{"formula": "O8Si3Zr", "sg": "C2/m", "xc": "HSEsol", "calculated band gap [eV]": 4.7}
{"formula": "rock-salt yttrium(III) nitride", "sg": "Fm-3m", "case": "-1.6% biaxial strain in the (001) plane", "experimental value": "unstrained YN (Fm-3m): band gap = 1.5 eV", "xc": "DFT (LDA)", "calculated band gap [eV]": 0.0}
{"formula": "B2NP", "sg": "Pmm2", "xc": "PBE+D3(BJ)", "calculated band gap [eV]": 0.5}
{"formula": "O6PbSrZr2", "sg": "Fm-3m", "xc": "PBEsol0", "calculated band gap [eV]": 5.1}